Computed values

At the r2SCAN level, Cu substituting for Au in A15 Ta3Au (space group Pm-3n) (1 in 8) shows an energy of substitution of 0.5 eV.

At the SCAN+rVV10 level, V<sub>Se</sub><sup>0</sup> (site 1 of 4) in Cd5 Hg1 Se4 Te2 (space group Cm) (36-atom supercell, elemental reference states) (remark: doubtful: it includes the strain energy of another functional's geometry) shows a formation energy E<sub>f</sub> of 2.8 eV.

At the HSE12s level, Co1 Ir3(100) (space group Imm2) (5.4 Å thick film) shows a calculated bandgap energy of 0.0 eV.

According to HSE06+D3(BJ), As<sub>Se</sub> (next to 3 Zr) in S6 Se2 Sn3 Zr1 (space group P3m1) (1 in every 6 substituted) has a calculated maximum bandgap in the neighbourhood of the Fermi energy of 0.627 eV and a calculated HOMO-LUMO energy gap ΔE<sub>HL</sub> of 0.000 eV.